Computed values

crystal; symmetry; case; functional; result
trigonal K3Sb2Cl9; P321; -; r2SCAN+rVV10; net spin moment 0.00 Bohr magnetons per atom
tetragonal CuPd2Li; P4/mmm; -; r2SCAN meta-GGA; net spin moment 0.00 Bohr magnetons per atom
rhombohedral CrScO3; R3c; -; r2SCAN+U; "volumetric mass density 4.56 g cm⁻³; decomposition energy (negative if stable) 34 meV per atom"
cubic InAuLu; F-43m; -; r2SCAN meta-GGA; mean atomic volume 24.4 Å3/atom
cubic SnY2S4; Fd-3m; -; r2SCAN meta-GGA; "volumetric mass density 3.66 g cm⁻³; decomposition energy (negative if stable) 72 meV per atom; cohesive energy 5.12 eV atom⁻¹"
CoSn2; I4/mcm; -; r2SCAN meta-GGA; heat of formation 0.11 eV atom⁻¹
BaCdOS; P63mc; -; HSE06 hybrid DFT; computed E_g (direct) 3.03 eV
RbLa2I4Br; I4/mcm; -; HSE06+D3; "computed E_g (direct) 0.79 eV; volumetric mass density 5.72 g cm⁻³"
cubic Al2CuLi; Fm-3m; -; GGA-PBE; net spin moment 0.00 Bohr magnetons per atom
tetragonal CuCaSrH6; P4/nmm; -; r2SCAN meta-GGA; "volumetric mass density 3.46 g cm⁻³; decomposition energy (negative if stable) 107 meV per atom; cohesive energy 2.77 eV atom⁻¹; N(E_F) 0.31 per eV per atom"
tetragonal ZnCo2Mn2; P4/m; -; r2SCAN meta-GGA; net spin moment 1.91 Bohr magnetons per atom
BaCu6O8; Fm-3m; -; r2SCAN meta-GGA; heat of formation -0.80 eV atom⁻¹
cubic LuRb3F6; Fm-3m; -; HSE06 hybrid DFT; computed band gap 7.57 eV
tetragonal ScY2As2; P4/mbm; -; r2SCAN meta-GGA; "volumetric mass density 5.44 g cm⁻³; decomposition energy (negative if stable) 82 meV per atom; cohesive energy 4.97 eV atom⁻¹; N(E_F) 0.70 per eV per atom"
rhombohedral SnLi7; R-3m; -; GGA-PBE; mean atomic volume 18.6 Å3/atom
tetragonal Rh2Fe2La; I4/mmm; -; GGA-PBE; "volumetric mass density 8.26 g cm⁻³; decomposition energy (negative if stable) 228 meV per atom; cohesive energy 5.28 eV atom⁻¹; N(E_F) 0.83 per eV per atom"
LuNi4PbB; F-43m; -; r2SCAN meta-GGA; mean atomic volume 14.8 Å3/atom
hexagonal PbRhGd; P-62m; -; r2SCAN meta-GGA; mean atomic volume 22.2 Å3/atom
monoclinic Mn2KF6; Cm; -; r2SCAN+U; heat of formation -2.92 eV atom⁻¹
BiO2; C2/c; -; r2SCAN+rVV10; "shear elastic modulus 52 GPa; Young modulus 132 GPa"
orthorhombic CoNiKSe3; C2221; -; r2SCAN meta-GGA; "volumetric mass density 4.54 g cm⁻³; cohesive energy 3.53 eV atom⁻¹; N(E_F) 0.332 per eV per atom"
cubic Au3Ca; Pm-3m; -; GGA-PBE; "volumetric mass density 12.89 g cm⁻³; cohesive energy 3.26 eV atom⁻¹; N(E_F) 0.42 per eV per atom"
monoclinic SbAsO4; P21/m; -; HSE06 hybrid DFT; computed band gap 4.79 eV
PbSeO3; P21/m; -; r2SCAN meta-GGA; electronic contribution to the dielectric constant from r2SCAN 4.43
monoclinic InLaBaO4; P21; -; r2SCAN meta-GGA; net spin moment 0.00 Bohr magnetons per atom
Lu2CI2; P-3m1; -; r2SCAN with spin-orbit coupling; "r2SCAN spin splitting at the valence band maximum 0.000 meV; Rashba parameter at the VBM (r2SCAN) 0.00 eV Å; conduction-band-edge spin splitting calculated with r²SCAN 0.000 meV; CBM Rashba splitting parameter calculated with r²SCAN 0.00 eV Å; valley splitting at the valence band maximum (r2SCAN) 0.000 meV"
tetragonal SnPtY; P4/nmm; -; r2SCAN meta-GGA; mean atomic volume 22.6 Å3/atom
LiCrMo2O8; P2; -; r2SCAN+U; heat of formation -2.03 eV atom⁻¹
orthorhombic MnGdC2; Amm2; -; r2SCAN meta-GGA; computed band gap 0.00 eV
YPd2Sn; Fm-3m; -; r2SCAN meta-GGA; "volumetric mass density 9.07 g cm⁻³; decomposition energy (negative if stable) 27 meV per atom; cohesive energy 4.78 eV atom⁻¹; N(E_F) 0.46 per eV per atom"
YCuW2O8; P-1; temperature: 1200; PET-MAD corrected by r2SCAN; magnitude of the average coefficient of linear thermal expansion between 300 and 1200 K 8.0 ×10⁻⁶ K⁻¹
trigonal ZrCs2F6; P-3m1; element: Cs; r2SCAN, with a core hole; "mean Cs 3d5/2 core-level binding energy from core-hole calculations 720.90 eV; maximum Cs 3d5/2 BE difference between sites 0.00 eV"